We ran PBEsol on r2SCAN geometries on Ta on Nb's site in Nb2N (P-31m) (remark: not checked against measurements) and found that its Ta impurity formation energy, referenced to bulk Ta and bulk Nb is 0.00 eV. When a C interstitial in tetragonal tungsten disilicide (I4/mmm, tetragonal) (most stable site, C next to 3 Si and 2 W, C taken from CH4 with release of H2) is calculated with r2SCAN (remark: not checked against measurements), the solution energy without ZPE correction is 6.10 eV and the E_sol (with ZPE) is 5.56 eV. We ran PBEsol on r2SCAN geometries on an extra Ni atom in amorphous As2Se3 (charge 0, mean over cells' lowest sites) (remark: not checked against measurements; a learned potential made the glass; the guest binds to a flaw of the glass in some cells) and found that its formation energy in the Ni-rich limit (bulk Ni reference) is -0.39 eV and its insertion energy relative to an isolated Ni atom is -5.85 eV. When one Ne atom in amorphous-phase Al3O3N (at one cell's lowest site, centred 2.22 Å from the nearest atom of the undisturbed glass, closest contact Ne to O 2.39 Å) is calculated with rev-vdW-DF2 on r2SCAN+rVV10 geometries (remark: not checked against measurements; a learned potential made the glass), the solution energy (relative to the free gas, negative if bound) is 0.80 eV. We ran r2SCAN+rVV10 on r2SCAN geometries on an additional molybdenum atom in the amorphous SrTiO3 matrix (charge +3, Fermi level at mid-gap, mean over cells' lowest sites) (remark: not checked against measurements; a learned potential made the glass) and found that its formation energy in the Mo-rich limit (bulk Mo reference) is -0.66 eV and its insertion energy relative to an isolated Mo atom is -6.64 eV. When one H2O molecule in borosilicate glass (BSG) with 4 B atoms per 15 Si atoms (Si30B8O72 cell) (at one cell's lowest site, centred 2.08 Å from the nearest atom of the undisturbed glass, closest contact O to B 1.71 Å) is calculated with r2SCAN on r2SCAN+rVV10 geometries (remark: not checked against measurements; the glass is a bond-switching model), the solution energy (relative to the free gas, negative if bound) is -0.39 eV. We ran RPBE on r2SCAN geometries on a Na substitutional on Ni in trigonal Ni2Al3 (P-3m1, trigonal) (rich limits set by the pure elements or spontaneous vacancies, ignoring other compounds) (remark: not checked against measurements) and found that its heat of solution of bulk sodium at the Ni-rich limit is 4.00 eV and its heat of solution of bulk sodium at the Al-rich limit is 2.51 eV. When a Rh interstitial in cubic zirconium carbide (Fm-3m, cubic) is calculated with r2SCAN (remark: not checked against measurements; it pushes an atom of C off its site), the Rh defect formation energy (reference: elemental bulk Rh) is 6.33 eV. When a Co substitutional on Al in cubic Mo3Al (Pm-3n, cubic) is calculated with r2SCAN (remark: not checked against measurements), the Co impurity formation energy, referenced to bulk Co and bulk Al is 1.62 eV. When one triplet O2 molecule in amorphous-phase As2Se3 (at one cell's lowest site, centred 3.28 Å from the nearest atom of the undisturbed glass, closest contact O to Se 3.31 Å) is calculated with PBE0-D3(BJ) on r2SCAN+rVV10 geometries (remark: not checked against measurements; a learned potential made the glass; the search can miss sites where the gas takes an electron or reacts), the solution energy (relative to the free gas, negative if bound) is -0.16 eV. We ran RPBE on r2SCAN geometries on interstitial V in TiB2 (P6/mmm) (remark: not checked against measurements; may not be converged with the cell's size) and found that its V defect formation energy (reference: elemental bulk V) is 9.71 eV. When an extra Zr atom in amorphous Zr41Si11N48 (relaxed from the largest voids, mean over sites) is calculated with PBEsol on r2SCAN geometries (remark: not checked against measurements; a learned potential made the glass; the glass settled further at some sites), the formation energy in the Zr-rich limit (bulk Zr reference) is -1.01 eV. We ran PBEsol on rescaled r2SCAN geometries on the bound Ar–vacancy pair, with the vacancy on the N site, in cubic zirconium nitride (Fm-3m, cubic) (Ar next to 6 Zr and 12 N, including the vacancy's formation, Ar taken from Ar gas, removed N referred to the pure element) (remark: not checked against measurements) and found that its solution energy without ZPE correction is 11.07 eV and its heat of solution with the ZPE correction calculated in r2SCAN is 11.11 eV. When the bound O–vacancy pair, with the vacancy on the N site, in tetragonal TiTaN2 (I4_1/amd, tetragonal) (O next to 3 Ta and 3 Ti and 2 N, including the vacancy's formation, O taken from H2O with release of H2, removed N referred to the pure element) is calculated with PBEsol on rescaled r2SCAN geometries (remark: not checked against measurements; the real crystal is probably full of vacancies, unlike this ideal one), the solution energy without ZPE correction is 1.52 eV and the heat of solution with the ZPE correction calculated in r2SCAN is 1.28 eV. We ran r2SCAN on Zn on Rh's site in RhSi (Pnma) (remark: not checked against measurements) and found that its Zn impurity formation energy, referenced to bulk Zn and bulk Rh is 2.06 eV. When a K substitutional on Al in hexagonal Ti2AlN (P6_3/mmc, hexagonal) is calculated with PBEsol on r2SCAN geometries (remark: not checked against measurements), the K impurity formation energy, referenced to bulk K and bulk Al is 5.24 eV. We ran RPBE on r2SCAN geometries on interstitial Cu in ZrSi2 (Cmcm) (remark: not checked against measurements) and found that its Cu defect formation energy (reference: elemental bulk Cu) is 0.72 eV. We ran r2SCAN on C trapped at a vacancy of N in MoN (Pnma) (C next to 6 Mo, including the vacancy's formation, C taken from diamond, removed N referred to the pure element) (remark: not checked against measurements; the defect's cell may have distorted, which slightly raises its energy) and found that its solution energy without ZPE correction is 0.97 eV. We ran optB86b-vdW on r2SCAN geometries on a Ge substitutional on N in trigonal ditantalum nitride (P-31m, trigonal) (the lowest of the inequivalent sites) (remark: not checked against measurements) and found that its Ge impurity formation energy, referenced to bulk Ge and N2 is 6.19 eV. When an Y substitutional on Ti in orthorhombic titanium monosilicide (Pnma, orthorhombic) is calculated with optB86b-vdW on r2SCAN geometries (remark: not checked against measurements), the Y impurity formation energy, referenced to bulk Y and bulk Ti is 1.00 eV. When a He interstitial in cubic aluminum (Fm-3m, cubic) (most stable site, He taken from He gas) is calculated with RPBE on rescaled r2SCAN geometries (remark: not checked against measurements), the solution energy without ZPE correction is 3.62 eV and the heat of solution with the ZPE correction calculated in r2SCAN is 3.71 eV. When an extra Ag atom in hydrogenated amorphous silicon carbonitride (SiCN:H) with 39% H (charge +1, Fermi level at mid-gap, mean over cells' lowest sites) is calculated with PBEsol on r2SCAN geometries (remark: not checked against measurements; the glass is a bond-switching model; the glass settled further in some cells), the formation energy in the Ag-rich limit (bulk Ag reference) is 2.15 eV and the insertion energy relative to an isolated Ag atom is -0.94 eV. When a Ca substitutional on Ir in orthorhombic iridium monosilicide (Pnma, orthorhombic) is calculated with RPBE on r2SCAN geometries (remark: not checked against measurements), the Ca impurity formation energy, referenced to bulk Ca and bulk Ir is 1.89 eV. When a Fe substitutional on C in trigonal ditungsten carbide (P-31m, trigonal) (the lowest of the inequivalent sites, rich limits set by the pure elements or spontaneous vacancies, ignoring other compounds) is calculated with RPBE on r2SCAN geometries (remark: not checked against measurements), the heat of solution of bulk iron at the W-rich limit is 3.34 eV and the heat of solution of bulk iron at the C-rich limit is 3.44 eV. When an Au substitutional on Al in tetragonal Ru2Al3 (I4/mmm, tetragonal) (the lowest of the inequivalent sites, rich limits set by the pure elements or spontaneous vacancies, ignoring other compounds) is calculated with PBEsol on r2SCAN geometries (remark: not checked against measurements), the heat of solution of bulk gold at the Ru-rich limit is 0.89 eV and the heat of solution of bulk gold at the Al-rich limit is 2.01 eV. When the bound F–vacancy pair, with the vacancy on the V site, in hexagonal vanadium nitride (P-6m2, hexagonal) (F next to 2 V and 4 N, including the vacancy's formation, F taken from F2 gas, removed V referred to the pure element) is calculated with r2SCAN (remark: not checked against measurements), the solution energy without ZPE correction is 4.19 eV and the E_sol (with ZPE) is 4.25 eV. We ran RPBE on r2SCAN geometries on a Na substitutional on Mo in hexagonal molybdenum phosphide (P-6m2, hexagonal) (remark: not checked against measurements) and found that its Na impurity formation energy, referenced to bulk Na and bulk Mo is 2.63 eV. We ran optB86b-vdW on r2SCAN geometries on a Ti interstitial in tetragonal Ta4N3 (I4/mmm, tetragonal) (vacancy-ordered rock-salt structure) (remark: not checked against measurements) and found that its Ti defect formation energy (reference: elemental bulk Ti) is 6.49 eV. When a Cr substitutional on Si in orthorhombic titanium disilicide (Cmcm, orthorhombic) (the lowest of the inequivalent sites, rich limits set by the pure elements or spontaneous vacancies, ignoring other compounds) is calculated with PBEsol on r2SCAN geometries (remark: not checked against measurements), the heat of solution of bulk chromium at the Ti-rich limit is 0.47 eV and the heat of solution of bulk chromium at the Si-rich limit is 1.48 eV. We ran optB86b-vdW on r2SCAN geometries on an In substitutional on B in hexagonal tantalum diboride (P6/mmm, hexagonal) (remark: not checked against measurements) and found that its In impurity formation energy, referenced to bulk In and bulk B is 8.02 eV. When an interstitial Co atom in amorphous hydrogenated silicon carbonitride, a-SiCN:H, containing 21 at.% H (charge +3, Fermi level at mid-gap, mean over cells' lowest sites) is calculated with r2SCAN+rVV10 on r2SCAN geometries (remark: not checked against measurements; the glass is a bond-switching model; the guest binds to a flaw of the glass in some cells; the glass settled further in some cells), the formation energy in the Co-rich limit (bulk Co reference) is 4.37 eV and the insertion energy relative to an isolated Co atom is -0.52 eV. When Pd on Hf's site in HfN (Fm-3m) (rich limits set by the pure elements or spontaneous vacancies, ignoring other compounds) is calculated with optB86b-vdW on r2SCAN geometries (remark: not checked against measurements), the heat of solution of bulk palladium at the Hf-rich limit is 3.61 eV and the heat of solution of bulk palladium at the N-rich limit is 1.96 eV.